Q: What does DFT-LDA give for SnZrWTe6 (space group P3m1)?
A: The D(E) averaged from about 0.2 eV below to about 0.2 eV above E_F is 0.542 states/eV per atom.

Task: estimate the MS2 result for RuWCN (space group Pmm2).
Answer: D(E) averaged from about 0.2 eV below to about 0.2 eV above E_F 0.550 states/eV per atom, average band velocity magnitude at E_F 3.815 10⁵ m/s, electron spin polarization in an energy window around E_F -18.31 % and largest atomic spin magnetic moment 0.374 Bohr magnetons